DFT results

VBO4 (P3_121) was studied in r2SCAN+U, where its net magnetic moment μ equals 0.00 Bohr magnetons per atom.
Within r²SCAN, SiS2 (I213) is found to have a net magnetic moment μ of 0.00 Bohr magnetons per atom.
Zr3ON3 (I-43m) was studied in r²SCAN, where its net magnetic moment μ equals 0.00 Bohr magnetons per atom.
GaAl3N4 (Pmn2_1) was studied in r²SCAN, where its net magnetic moment μ equals 0.00 Bohr magnetons per atom.
Within r²SCAN, ZnAlGe5P3 (Imm2) is found to have a net magnetic moment μ of 0.00 Bohr magnetons per atom.
Within r2SCAN+rVV10, LiMg3HgAuAl2O8 (P2/m) is found to have a net magnetic moment μ of 0.00 Bohr magnetons per atom.
Within r2SCAN+rVV10, Heusler ErPd2In (remark: 4f moments left out) is found to have a net magnetic moment μ of 0.00 Bohr magnetons per atom.
Sc2Zr8Ir9AuSb10 (Cm) was studied in r2SCAN+rVV10, where its net magnetic moment μ equals 0.00 Bohr magnetons per atom.